Simulation summary

[hybrid DFT (HSE06)] NiPtBi3 in P21/m, at 4 GPa: calculated energy gap = 0.00 eV
[DFT (r2SCAN)] Ba2UZnO6 in Fm-3m, +3% biaxial strain in the (001) plane: energy difference ΔE with respect to the unstrained lattice = 11.32 meV/atom, direction-averaged in-plane stress σip (positive for tension) = 3.792 GPa